{"formula": "Si(110) with adsorbed H covering the rest of the surface", "case": "band of the Si-H stretch of SiH2 bonded to Cl and Ge (the lower in wavenumber of 2 such; one mode per cell) at the reacting site after the step SiH2Cl2(g) → SiH2Cl* + Cl* (at two bonded surface atoms (bare Si and bare Ge)), 1.3 nm² cell", "xc": "GGA-PBEsol", "remark": "not checked against measurements; the product may have lower forms; rough, from few k-points", "per-cell infrared absorption intensity summed over x and y in the surface plane [km/mol]": 74}
{"formula": "hydroxylated (101) face of α-cristobalite SiO2 with 4.9 OH nm⁻² present as single silanols", "case": "band of the O-H stretch of weakly hydrogen-bonded OH bonded to Hf and Si (one mode per cell) at the reacting site after the step O-HfBr3* + H2S → O-HfBr2(SH)* + HBr (earlier: HfBr4 binds at O-H and loses Br as HBr), 1.6 nm² cell", "xc": "GGA-PBEsol", "remark": "not checked against measurements; the product may have lower forms", "IR intensity per cell from the dynamic dipole normal to the surface [km/mol]": 1.1}